DFT results

With PBEsol, we obtain for CaY2ZrO6 (space group R3) (remark: doubtful) a m_h* (harmonic average over directions) of 2.682 m_e.